Calculated properties

[r2SCAN+rVV10] Rb2Al2Sb3 (space group C2/m): Fermi-level density of states g(E_F) in the presence of SOC = 0.22 per eV per atom
[r2SCAN] PaHSe (space group P6̄m2): Fermi-level density of states g(E_F) in the presence of SOC = 0.28 per eV per atom
[r2SCAN] ZrTiPt (space group Amm2): Fermi-level density of states g(E_F) in the presence of SOC = 0.89 per eV per atom, cohesive energy including spin-orbit coupling = 5.89 eV atom⁻¹
[r2SCAN] Au₃Cu₂Pd₂ (space group C2/m): Fermi-level density of states g(E_F) in the presence of SOC = 0.30 per eV per atom